Computed values

According to PBEsol, Hf4TaNb2C7 [Cm] has a ΔEf of -0.90 eV/atom.
At the PBEsol level, the (100) surface plane of tetragonal CaCl2I2Rb2 [I4/mmm] (5.3 Å thick) shows a γ_surf of 0.17 J/m².
According to LDA, a Se dopant on a Cl site in cubic Cl6LiLuRb2 [Fm-3m] (doped with 16.7% selenium) has a net magnetic moment of the simulation cell (spin only) of 1 μ_B and a maximum site-projected spin moment of 0.341 μ_B.
At the HSEsol level, K substituting for Sr in alpha-Sr2VO4 [I4/mmm] (1 in 10) shows a net magnetic moment of the simulation cell (spin only) of 4 μ_B and a maximum site-projected spin moment of 0.811 μ_B.
At the PBEsol level, a neutral vacant Pt site (site 4 of 4) in tetragonal AgPt9Ta2 [P4/mmm] (24 atoms per supercell) shows a density of states within about 0.4 eV of the Fermi energy of 0.421 states/eV per atom.
At the PBEsol level, a neutral P antisite on the Ga site (site 1 of 2) in trigonal BGaP2 [P3m1] (32-site supercell, all Δμ = 0 relative to the elemental phases) shows an E_form of 1.79 eV.
According to HSE06, the (010) surface of Zn3Se2Te [Cc] (12.3 Å film) has a γ_surf of 0.29 J/m².
At the r2SCAN level, monoclinic KS8V5 [C2/m] shows a maximum site-projected spin moment of 1.852 μ_B.